Relaxed structures from a DFT study of interstitial H near the interface of SiO2 on the polar faces of Al0.25Ga0.75N

They can include metastable forms and reference structures, such as a clean host or a free molecule. Learned potentials proposed many of the starting structures, and made any amorphous part.

A periodic cell (Al40Ga118H13N150O146Si66, charge -1), relaxed in HSE06:
533
Lattice="11.0371 11.4701 0 -11.9201 11.4701 0 0.8757 -0.6175 24.9292" pbc="T T T"
N 2.293 8.846 0.45
N -2.97 7.194 0.498
N -9.161 8.839 0.462
N -6.86 11.072 0.583
N 4.631 11.064 0.59
N -3.381 18.636 0.623
N -2.069 4.149 0.701
N 0.157 6.448 0.731
N -6.035 7.939 0.712
N 5.419 7.936 0.71
N 2.89 17.187 0.743
N 3.276 5.747 0.818
N -0.731 9.582 0.843
N -3.705 10.36 0.833
N -2.443 15.641 0.833
N 5.818 16.355 0.762
N -0.237 17.922 0.763
N 1.037 3.384 0.872
N 7.783 10.288 0.872
N -10.07 11.861 0.897
N 1.433 11.891 0.873
N -1.555 12.634 0.945
N -4.69 13.419 0.856
N 6.789 13.356 0.873
N -7.774 14.184 0.9
N 0.626 14.871 0.888
N -5.633 16.472 0.932
N -1.15 21.018 0.893
N -1.127 1.114 0.955
N 3.709 14.158 0.962
Ga -1.18 7.725 1.24
Ga -7.373 9.313 1.219
Ga 4.105 9.3 1.206
Ga -3.433 5.413 1.252
Ga 1.91 7.046 1.293
Ga -4.247 8.541 1.307
Ga 7.246 8.475 1.304
Al -10.421 10.046 1.314
Al 1.052 10.075 1.284
Ga 6.369 11.527 1.348
Ga -5.14 11.597 1.327
Ga -8.187 12.343 1.256
Ga 3.308 12.312 1.307
Ga 1.515 18.51 1.294
Ga -1.614 19.174 1.283
Ga 2.799 3.972 1.439
Ga -0.316 4.695 1.353
Al 9.48 10.831 1.447
Al -1.997 10.882 1.425
Ga 8.57 13.855 1.419
Ga 2.378 15.444 1.443
Ga -0.699 16.185 1.423
Ga -3.807 16.912 1.365
Al 4.607 17.645 1.393
Al 0.574 1.646 1.466
Al 4.986 6.241 1.458
Al 0.152 13.137 1.468
Ga -2.907 13.884 1.452
Ga 5.483 14.628 1.51
Ga -6.017 14.676 1.454
N -3.432 5.46 3.246
N -1.2 7.733 3.22
N -7.36 9.238 3.226
N 4.109 9.233 3.229
N 1.105 9.991 3.204
N 0.675 21.451 3.23
N 0.623 1.647 3.332
N -0.305 4.697 3.299
N 5.003 6.238 3.342
N 1.964 7.028 3.285
N -4.307 8.503 3.257
N 7.163 8.481 3.287
N -2.03 10.807 3.304
N 9.449 10.791 3.329
N -5.143 11.582 3.289
N 6.34 11.559 3.308
N -8.191 12.343 3.26
N 3.291 12.329 3.288
N 0.193 13.123 3.335
N -3.866 16.921 3.337
N 4.584 17.696 3.292
N 1.557 18.489 3.284
N -1.623 19.191 3.269
N 2.81 4 3.377
N -2.941 13.884 3.39
N 8.536 13.88 3.363
N -6.01 14.696 3.392
N 5.481 14.677 3.422
N 2.388 15.472 3.379
N -0.718 16.171 3.357
Ga 1.034 3.438 3.949
Ga -2.081 4.214 3.928
Al 3.256 5.757 3.924
Ga 0.164 6.49 3.882
Ga -2.96 7.234 3.891
Al -6.042 8.002 3.862
Al 5.432 8.005 3.891
Al 2.389 8.769 3.89
Ga -0.695 9.513 3.857
Ga -3.818 10.297 3.904
Ga 7.663 10.267 3.919
Ga -6.903 11.041 3.897
Ga 4.58 11.023 3.915
Ga -9.959 11.808 3.865
Ga 1.516 11.804 3.876
Ga -1.589 12.6 3.936
Ga 9.884 12.59 3.931
Ga -7.788 14.133 3.935
Al 5.893 16.449 3.923
Al -5.596 16.454 3.948
Al 2.841 17.225 3.923
Ga -0.252 17.967 3.914
Ga -3.396 18.706 3.929
Al 1.961 20.236 3.898
Ga -1.128 20.975 3.881
Ga 6.776 13.338 3.973
Ga -4.717 13.365 3.965
Ga 3.695 14.125 3.951
Ga 0.614 14.908 3.971
Ga -2.507 15.685 3.967
N 3.232 5.761 5.828
N -2.95 7.254 5.847
N -6.053 8.034 5.777
N 5.42 8.036 5.803
N 2.409 8.748 5.822
N -0.699 9.52 5.809
N -9.973 11.818 5.819
N 1.505 11.816 5.825
N -5.592 16.447 5.842
N 5.894 16.447 5.82
N 2.805 17.231 5.827
N 1.975 20.215 5.826
N -1.135 20.99 5.831
N 0.999 3.447 5.882
N -2.032 4.219 5.877
N 0.187 6.458 5.859
N -3.85 10.321 5.867
N 7.629 10.314 5.885
N -6.874 11.018 5.873
N 4.604 11.014 5.888
N -1.591 12.587 5.873
N 9.883 12.586 5.87
N -4.726 13.32 5.906
N 6.757 13.312 5.91
N -7.798 14.125 5.883
N 3.684 14.122 5.893
N 0.571 14.915 5.9
N -2.464 15.688 5.91
N -0.239 17.93 5.886
N -3.387 18.726 5.885
Al 1.93 6.989 6.423
Al -7.324 9.265 6.442
Ga -2.042 10.787 6.442
Al 1.502 18.458 6.436
Ga 0.623 1.625 6.466
Ga 2.785 3.961 6.451
Al -0.29 4.7 6.451
Ga -3.39 5.47 6.513
Ga 5.013 6.255 6.505
Ga -1.171 7.751 6.453
Ga -4.296 8.518 6.487
Ga 7.181 8.515 6.51
Al 4.148 9.263 6.455
Ga 1.06 10.039 6.45
Ga 9.436 10.785 6.451
Al -5.151 11.567 6.473
Al 6.33 11.56 6.485
Ga -8.214 12.319 6.469
Ga 3.266 12.314 6.478
Ga 0.185 13.095 6.476
Ga -2.933 13.87 6.459
Ga 8.547 13.871 6.455
Ga -6.021 14.662 6.493
Ga 5.466 14.661 6.487
Ga 2.355 15.432 6.463
Al -0.721 16.171 6.469
Ga -3.834 16.94 6.528
Ga 4.584 17.725 6.498
Ga -1.606 19.222 6.476
Ga 0.625 21.512 6.453
N -0.29 4.669 8.337
N 1.934 6.965 8.33
N 1.501 18.435 8.34
N 0.655 1.58 8.413
N 2.815 3.921 8.389
N -1.197 7.776 8.402
N -7.288 9.238 8.358
N 4.184 9.237 8.37
N -10.404 10.1 8.421
N 1.07 10.098 8.418
N -2.034 10.77 8.38
N 9.445 10.77 8.391
N -5.154 11.583 8.373
N 6.324 11.581 8.384
N -8.242 12.359 8.429
N 3.237 12.358 8.436
N 0.216 13.05 8.421
N -2.937 13.856 8.38
N 8.542 13.858 8.376
N -6.05 14.701 8.448
N 5.432 14.702 8.444
N 2.38 15.393 8.398
N -0.725 16.14 8.353
N -1.634 19.245 8.423
N -3.436 5.448 8.466
N -6.406 6.251 8.494
N 5.065 6.251 8.503
N -4.337 8.487 8.454
N 7.139 8.486 8.476
N -3.879 16.918 8.483
Ga 0.12 6.465 8.929
Ga 2.387 8.767 8.906
Al -7.799 14.15 8.935
Al 3.684 14.148 8.939
Ga -0.315 17.936 8.943
Ga 1.952 20.239 8.905
Ga 1.038 3.392 9.029
Ga -2.057 4.168 9.011
Ga 3.283 5.685 9.025
Ga -3.815 10.287 8.989
Ga 7.664 10.286 9.003
Ga -6.91 11.047 9.012
Ga 4.567 11.044 9.024
Al -9.958 11.844 9.039
Al 1.521 11.841 9.042
Ga -1.605 12.574 8.966
Ga 9.875 12.575 8.966
Ga -4.707 13.383 9.016
Ga 6.773 13.382 9.019
Ga 0.601 14.863 9.038
Ga -2.497 15.638 9.018
Ga 2.85 17.156 9.029
Ga -2.959 7.244 9.094
Al -6.047 8.012 9.141
Ga -0.697 9.54 9.066
Al -5.595 16.426 9.138
Al 5.887 16.425 9.131
Ga -3.4 18.713 9.111
Ga -1.134 21.012 9.075
Al 5.427 8.011 9.152
N 2.363 8.691 10.841
N -7.83 14.197 10.772
N 3.652 14.195 10.776
N 1.927 20.162 10.839
N -2.04 4.106 10.923
N 0.158 6.489 10.854
N -3.779 10.293 10.906
N 7.7 10.294 10.921
N -1.615 12.587 10.869
N 9.863 12.588 10.87
N -2.48 15.576 10.93
N -0.276 17.959 10.868
N 0.995 3.31 10.976
N 3.207 5.725 11.011
N -2.938 7.242 11.034
N -6.942 11.025 11.002
N 4.535 11.021 11.016
N -9.924 11.86 10.992
N 1.555 11.855 10.994
N -4.661 13.386 10.966
N 6.817 13.386 10.969
N 0.557 14.78 10.984
N 2.772 17.194 11.013
N -6.129 8.08 11.134
N 5.346 8.079 11.145
N -0.648 9.579 11.066
N -5.604 16.403 11.101
N 5.879 16.402 11.094
N -3.379 18.714 11.052
N -1.085 21.052 11.077
Al 1.879 6.955 11.151
Al 1.446 18.427 11.155
Al 0.551 1.54 11.548
Ga -0.277 4.675 11.513
Ga -2.041 10.832 11.525
Ga 9.44 10.834 11.532
Ga -5.122 11.584 11.503
Ga 6.357 11.584 11.516
Ga -8.115 12.469 11.48
Ga 3.363 12.468 11.485
Al 0.112 13.009 11.546
Al -2.893 13.839 11.542
Al 8.585 13.84 11.542
Ga -0.717 16.144 11.523
Ga 2.751 3.893 11.64
Al -7.529 9.336 11.64
Ga 1.178 10.046 11.555
Ga -10.294 10.051 11.556
Ga -6.096 14.552 11.569
Ga 5.384 14.552 11.574
Ga 2.314 15.363 11.646
Ga -3.312 5.408 11.652
Ga -1.143 7.738 11.726
Ga -4.254 8.542 11.665
Ga 7.223 8.543 11.681
Al 3.943 9.33 11.652
Ga -3.755 16.876 11.662
Ga -1.58 19.209 11.741
Ga 4.974 6.219 11.8
Ga 4.539 17.688 11.794
O -6.84 13.461 13.023
O 4.634 13.465 13.034
O -8.785 9.725 13.092
O 2.682 9.697 13.106
O 0.233 0.946 13.163
H 2.803 3.782 13.163
O -0.098 5.152 13.248
H -0.936 7.851 13.246
O -0.202 12.412 13.159
O -2.602 13.598 13.232
O 8.876 13.606 13.233
H 2.371 15.255 13.169
O -4.983 11.39 13.271
O 6.497 11.411 13.286
O -0.548 16.616 13.26
H -1.375 19.323 13.26
O -2.784 5.256 13.37
O -3.941 8.913 13.432
O 7.521 8.925 13.448
O -3.234 16.714 13.38
O 4.974 6.07 13.63
O 4.546 17.514 13.622
O -2.392 11.037 13.705
O 9.079 11.045 13.727
Si -1.618 12.546 13.934
Si 9.856 12.552 13.942
Si -3.973 10.404 14.013
Si 7.495 10.416 14.032
Si -1.397 5.24 14.18
Si -1.848 16.699 14.192
Si -6.717 13.734 14.634
Si 4.761 13.744 14.644
O 2.837 19.154 14.627
O 3.281 7.696 14.702
Si -8.478 9.262 14.667
Si 2.996 9.272 14.693
O -5.548 14.874 14.788
O 5.93 14.889 14.778
O -7.099 10.035 14.918
O 4.366 10.071 14.913
Si 4.146 6.348 14.982
Si 3.701 17.817 14.959
O -8.194 14.166 15.134
O -1.311 4.004 15.21
O 3.004 5.212 15.226
O -1.394 6.549 15.17
O 3.289 14.176 15.155
O -1.756 15.457 15.217
O 2.56 16.686 15.227
O -1.846 18.005 15.184
O -0.848 1.46 15.474
O -4.55 10.467 15.532
O 6.907 10.473 15.55
O -6.31 12.471 15.539
O -1.283 12.913 15.468
O 5.174 12.492 15.563
O 1.157 3.229 15.676
O 0.716 14.69 15.674
Si 2.691 3.735 15.809
O -9.632 9.515 15.769
O 1.857 9.553 15.807
Si -6.094 10.906 15.834
Si 2.244 15.213 15.82
O -3.737 5.587 15.888
Si 5.366 10.92 15.853
O -4.173 17.023 15.906
Si -0.408 2.95 15.998
Si -0.848 14.403 15.998
Si -4.798 15.512 16.085
Si 6.674 15.545 16.068
O -6.44 6.562 16.333
Si -2.541 6.659 16.285
Si -2.992 18.112 16.301
O 5.051 6.532 16.352
O 8.593 8.236 16.516
O -2.852 8.252 16.524
O -1.038 21.064 16.619
O -0.58 9.651 16.654
O -3.776 14.444 16.734
O 7.699 14.488 16.726
Si 0.493 20.795 17.114
Si 0.951 9.391 17.159
O -5.984 15.699 17.175
O 5.486 15.732 17.156
Si 9.437 9.361 17.338
O -6.541 10.556 17.332
O 4.885 10.559 17.344
O 2.979 3.775 17.374
Si -2.026 9.381 17.358
O 2.513 15.271 17.389
O -0.856 3.054 17.562
O -2.908 10.714 17.643
O 8.596 10.727 17.606
O -1.287 14.489 17.563
Si 5.596 5.724 17.689
O -2.024 6.164 17.736
Si 5.139 17.226 17.67
O -2.467 17.642 17.755
O 0.622 19.337 17.847
O 1.07 7.934 17.906
Si -2.41 2.963 18.062
Si -2.841 14.407 18.071
O -10.078 10.452 18.191
O 1.42 10.537 18.225
O 6.921 6.245 18.511
O -4.566 6.267 18.495
Si 3.122 4.583 18.741
O 4.387 5.596 18.743
O 3.937 17.097 18.729
O 8.428 13.05 18.841
Si 2.676 16.075 18.758
O -2.094 20.357 18.835
O 1.823 5.527 18.949
Si -3.054 5.769 18.923
O -1.612 8.902 18.85
Si -6.557 10.994 18.885
Si 4.923 11.002 18.898
Si 8.02 11.501 18.933
O -3.032 13.03 18.87
Si -3.484 17.222 18.949
Si -3.47 11.492 18.974
O -3.31 15.611 19.048
O 1.376 17 19.007
O -2.898 4.156 19.06
O -7.472 12.328 19.054
O 4.037 12.35 19.094
O -5.044 11.409 19.204
O 6.448 11.396 19.153
Si 1.383 7.051 19.26
Si 0.924 18.535 19.255
O -7.043 9.691 19.73
Si -10.272 11.043 19.696
O 1.996 1.146 19.771
O 3.357 3.385 19.789
O 4.437 9.728 19.794
Si 1.235 11.083 19.755
O 2.947 14.882 19.8
O 2.617 7.786 19.993
O 1.67 12.623 19.982
Si -8.443 13.256 19.984
O 2.14 19.312 19.968
Si 3.151 13.308 20.075
Si -1.529 9.834 20.183
Si 9.909 9.81 20.171
O 8.645 10.794 20.243
O 11.175 10.796 20.16
O -0.304 10.875 20.16
O -0.362 18.423 20.237
O -2.566 6.488 20.278
O 0.102 6.874 20.256
O -2.834 10.761 20.275
O -2.999 17.927 20.306
Si -8.214 9.112 20.702
Si 3.26 9.082 20.714
O 2.116 10.22 20.792
O -9.319 10.297 20.765
Si -1.283 7.115 21.049
Si -1.733 18.594 21.081
O -1.41 8.709 21.313
O -1.966 20.183 21.325
O -7.855 13.154 21.468
O 3.935 13.346 21.48
O -6.438 10.931 22.06
O 5.345 11.197 22.127
Ga -5.354 14.951 22.079
O -7.875 8.604 22.215
O 3.616 8.633 22.238
Si -6.881 12.407 22.498
O -1.372 6.458 22.557
Si 4.799 12.613 22.611
O -1.697 17.941 22.559
O -5.615 13.18 23.035
O -5.277 8.637 23.192
O 6.102 8.589 23.182
O 4.972 15.69 23.232
O 0.01 4.274 23.309
O 1.546 7.309 23.273
O 1.129 18.76 23.279
O -1.28 1.895 23.408
O -2.681 4.076 23.39
O 2.779 4.677 23.422
O -4.035 6.279 23.422
O 5.989 13.395 23.393
O -0.217 15.619 23.404
O 2.388 16.184 23.356
O -4.541 17.675 23.411
O 1.476 0.825 23.539
O 4.726 6.504 23.544
Ga 6.061 10.328 23.524
Ga -5.499 10.383 23.499
O 7.824 10.751 23.54
O -3.764 10.916 23.539
O 1.057 12.365 23.537
O -1.835 13.555 23.5
O -2.671 8.366 23.575
Si 2.685 8.384 23.561
O -1.191 10.47 23.607
O -6.556 15.426 23.627
O 4.278 18.094 23.573
Si 2.263 19.833 23.557
Ga 1.224 5.556 23.708
Si -2.489 6.78 23.688
O 8.789 8.116 23.703
O -9.501 9.821 23.683
O 2.003 9.876 23.672
O 10.357 10.243 23.686
O 3.644 12.151 23.726
Ga 6.607 15.162 23.74
Ga 0.825 17.036 23.732
Si -2.908 17.871 23.712
Si -1.253 3.442 23.812
Si 6.179 7.18 23.845
O -7.876 12.065 23.78
O -2.807 16.124 23.758
Ga -0.267 0.515 23.902
Si 4.245 4.997 23.945
Si -5.291 7.242 23.866
Ga -0.714 12.189 23.893
Si 3.824 16.557 23.869
Si 8.892 9.667 24.013
Si -2.634 9.903 23.99
Si 2.24 11.432 24.043
Si -1.605 15.081 23.963
Si -9.28 11.365 24.072
H 1.946 2.753 24.777
H 0.101 9.054 24.753
H 7.631 12.719 24.779
H -3.823 12.813 24.76
H -6.808 13.697 24.814
H 1.498 14.269 24.793
H -4.815 15.848 24.838
H -0.339 20.485 24.802
H 4.681 13.581 24.879
